The reaction O-H* + SiMe3(NEt2) → O-SiMe2(NEt2)* + CH4 (first ligand exchange) on α-cristobalite SiO2(101) with single silanols (one OH per surface Si) at 4.9 per nm² (A = 1.63 nm² per surface cell) was studied in r²SCAN+rVV10, where its qB(reacting O, TS) equals -1.59 e, its qB(reacting H, TS) equals 0.06 e, its qB(reacting Si, TS) equals 2.90 e and its qB(reacting C, TS) equals -0.17 e.